First-principles data

[rev-vdW-DF2] I on S's site in free-standing monolayer 2H-MoS2 (remark: a further charge may be stable): equilibrium charge state at midgap = 1 e